DFT results

Formula & Space group & System & Theory & Result \\
\hline
Bi$_2$Ge$_3$O$_9$ & P6$_3$/m & boron at the germanium position, on 1 of 6 sublattice sites & DD-r2SCANH & calculated HOMO-LUMO gap 3.576 eV; total spin magnetic moment of the cell 1 μB; largest atomic spin magnetic moment 0.410 μB \\
ScAgH$_4$Cr$_2$O$_{10}$ & P$\bar{1}$ & vanadium at the chromium position, on 1 of 6 sublattice sites & DSH & calculated HOMO-LUMO gap 2.845 eV; total spin magnetic moment of the cell 1 μB; largest atomic spin magnetic moment 0.611 μB \\
In6As5Sb & P-4m2 & - & r2SCAN+D3(BJ) & calculated HOMO-LUMO gap 0.000 eV \\
In7N2P3As2 & P1 & O substituting for P (site 1 of 3), 1 in 6 & N12 & calculated HOMO-LUMO gap 0.000 eV \\
reidite (ZrSiO4) & I41/a & Re substituting for Zr, 1 in 8 & HSE06 & calculated HOMO-LUMO gap 2.868 eV; total spin magnetic moment of the cell 1 μB; largest atomic spin magnetic moment 0.655 μB \\
NaAlSe$_2$ & I$\bar{4}$2d & bromine at the selenium position, on 1 of 16 sublattice sites & M11 & calculated HOMO-LUMO gap 4.137 eV; total spin magnetic moment of the cell 1 μB; largest atomic spin magnetic moment 0.114 μB \\
Ga4Al4Te3Se5 & P3m1 & Cl substituting for Se (site 2 of 5), 1 in 20 & HSE06+D3(BJ) & calculated HOMO-LUMO gap 0.000 eV \\
CaSb & R3m & bismuth at the antimony position (site 2 of 2), on 1 of 16 sublattice sites & HISS+SOC & calculated HOMO-LUMO gap 0.098 eV \\